With DFT-HSE06, we obtain for Cl on O's site next to interstitial O in monoclinic ZrO2 [P21/c] (charge -2, spin 1/2, on the O site with 3 Zr at a mean 2.09 Å, about C1 symmetry, nucleus: Cl with 4 Zr at 2.46 to 2.79 Å and 6 O at 2.52 to 2.81 Å, part of the defect, 2.48 Å from the atom with the most spin) (remark: the isotropic part lacks core polarization; in a test radical the isotropic part was over 25% off the all-electron value) a smallest-magnitude principal value of the ³⁵Cl hyperfine tensor of -3.24 MHz, an intermediate-magnitude principal value of the ³⁵Cl hyperfine tensor of -3.48 MHz and a ³⁵Cl A-tensor eigenvalue with the largest absolute value of -4.71 MHz.